DFT results

Compound & Space group & Case & Method & Remark & Result \\
\hline
SrLi$_{2}$SiTe$_{4}$ & I222 & - & HSE06 & - & computed smallest direct gap 1.326 eV; hole mass (harmonic mean over directions) 0.448 m_e \\
Fe$_{7}$Co$_{2}$ & P$\bar{3}$m1 & - & PET-OMat-S (machine-learned potential) & - & bulk modulus 172 GPa \\
Ba$_{2}$Al$_{3}$FeO$_{8}$ & P3 & - & HISS & - & net moment 0.36 μB per atom \\
YPd$_{2}$Mg$_{3}$ & P6/mmm & keeping the YNi$_{2}$Mg$_{3}$ lattice & optB86b-vdW & - & density of states within about 0.2 eV of the Fermi level 0.563 states/eV per atom \\
Al$_{8}$GaSi & P1 & - & PBEsol & - & volume 16.0 Å³ per atom \\
HfRuGe & Pnma & +0.5% biaxial strain in the (100) plane & r²SCAN & - & density of states within about 0.4 eV of the Fermi level 0.339 states/eV per atom; energy relative to the unstrained cell 0.928 meV/atom; mean in-plane stress, positive in tension 1.918 GPa \\
AlB2-type BaGa2 & P6/mmm & - & MACE-MPA-0 (machine-learned potential) & - & volume 29.2 Å³ per atom \\
ordered Ga$_{0.2}$Al$_{0.8}$N & Imm2 & - & PET-OMAD-S (machine-learned potential) & - & lowest optical phonon at the zone centre (negative if imaginary) 152.7 cm⁻¹ \\
Sr$_{2}$CaBr$_{6}$ & C2/m & uniaxially strained by +1.5% along [001] & HSE06+BSE & - & binding energy of the lowest direct exciton 0.687 eV; refractive index at 589 nm with excitons 1.919 \\
C$_{7}$H$_{10}$O$_{5}$ & P2$_{1}$ & at 2 GPa & DD-RSH-CAM & - & computed band gap 9.30 eV \\
Fe$_{6}$InSn & P4/mmm & - & PBEsol & - & volume 13.0 Å³ per atom \\
BaLi$_{4}$Sb$_{2}$ & R$\bar{3}$m & - & PET-MAD-S 1.6 (machine-learned potential) & - & lowest optical phonon at the zone centre (negative if imaginary) 61.64 cm⁻¹ \\
Ta$_{5}$In$_{11}$ & P4mm & - & MACE-MPA-0 (machine-learned potential) & - & elastic constant C11 137.5 GPa; elastic constant C12 124.9 GPa; elastic constant C13 80.95 GPa; elastic constant C33 128.4 GPa; elastic constant C44 -29.08 GPa \\
ZrIr$_{2}$SiGe & I4mm & keeping the ZrNi$_{2}$SiGe lattice & r²SCAN & - & mean distance to the nearest neighbour 2.381 Å; mean distance from the Ir site to its 4 nearest neighbours 2.329 Å \\
HgZn5Se2Te4 & P3m1 & - & r²SCAN & - & density 5.982 g/cm³; mean distance to the nearest neighbour 2.579 Å; lattice constant a 4.262 Å; lattice constant c 21.10 Å; mean distance from the Hg site to its 4 nearest neighbours 2.777 Å \\
Cr$_{4}$NiGaC$_{2}$ & P$\bar{6}$m2 & - & r²SCAN & - & reflectance at 589 nm 59.17 %; refractive index at 589 nm 3.335; refractive index at 193 nm 1.867; extinction coefficient at 193 nm 2.933 \\
La4CoAg2 & C2/m & - & WC & - & density of states within about 0.2 eV of the Fermi level 0.906 states/eV per atom \\
ZrPt5Ag2 & I4/mmm & - & EAM (force field) & - & elastic constant C44 41.38 GPa; Poisson's ratio (Hill average) 0.415; longitudinal speed of sound in a polycrystal 3.459 km/s; transverse speed of sound in a polycrystal 1.321 km/s; elastic Debye temperature 176.0 K \\
PdTeO$_{3}$ & P2$_{1}$/m & - & rev-vdW-DF2 & - & mean electron mass 0.71 electron masses \\
BaBF$_{5}$ & Pmn2$_{1}$ & +1.5% isotropic strain within the (001) plane & PBEsol & - & volume 13.8 Å³ per atom \\
vanadium hemicarbide (V$_{2}$C) & P$\bar{3}$m1 & - & AM05 & - & density of states within about 0.2 eV of the Fermi level 0.493 states/eV per atom \\
Fe$_{2}$Ru$_{9}$Cu & P4/mmm & +0.75% isotropic strain within the (001) plane & PBEsol+DMFT & - & largest lasting moment of a d shell in the paramagnet 0.683 μB; largest instantaneous moment of a d shell 2.009 μB; mass enhancement of the quasiparticles 1.432 \\
Al$_{4}$AgIrSc$_{2}$ & Amm2 & - & LDA & - & density of states within about 0.2 eV of the Fermi level 0.456 states/eV per atom \\
BaSrRhH$_{5}$ & Imm2 & uniaxially strained by -2.4% along [100] & PBEsol+DMFT & - & computed band gap 0.55 eV \\
Lu$_{2}$Cu$_{2}$S$_{5}$ & P4$_{2}$/m & - & HSEsol & - & volume 19.0 Å³ per atom \\
cubic LaTiO3 & Pm-3m & - & HSE06 & - & density of states within about 0.2 eV of the Fermi level 0.239 states/eV per atom \\
ordered Hf$_{0.5}$Ti$_{0.5}$Te$_{2}$ & C2/m & - & PET-OMat-S (machine-learned potential) & doubtful: it includes the strain energy of another functional's geometry & energy relative to the P2/m order -1.083 meV/atom \\
LaCoGe & P4/nmm & magnetic ordering: ferromagnetic & PBEsol & - & density of states within about 0.4 eV of the Fermi level 0.773 states/eV per atom; spin polarisation near the Fermi level 12.74 %; largest spin moment on one atom 0.447 μB \\
titanium orthosilicate (TiSiO$_{4}$) & I4$_{1}$/a & uniaxially strained by +1.5% along [110] & MACE-MPA-0 (machine-learned potential) & - & volume 9.1 Å³ per atom \\
ordered ZrSe$_{1.5}$Te$_{0.5}$ & C2/m & uniaxially strained by +0.5% along [010] & HSE06+D3 & - & computed band gap 0.47 eV \\
AgNiAl$_{2}$ & Pmma & - & r²SCAN+rVV10 & doubtful: it includes the strain energy of another functional's geometry & energy of formation -0.32 eV per atom \\
FeCo$_{5}$Li$_{2}$ & I4/mmm & uniaxially strained by -2.4% along [100] & PBEsol+DMFT & - & largest lasting moment of a d shell in the paramagnet 1.929 μB; largest instantaneous moment of a d shell 2.405 μB \\